| Formula | Symmetry | Theory | Result |
|---|---|---|---|
| In2Ga5P2Sb5 | Cm, monoclinic | PBE+D4 | ΔHf -0.1 eV atom⁻¹ |
| HfGe3Si2N8 | Pm, monoclinic | MACE-MPA-0 (machine-learned potential) | G_VRH 62.82 GPa; E_VRH 168.2 GPa; Poisson's ratio (Hill) 0.339; longitudinal sound speed in the polycrystalline material 6.965 km/s; transverse wave speed cT in a polycrystalline solid 3.437 km/s; Debye temperature ΘD from the average sound velocity 493.8 K |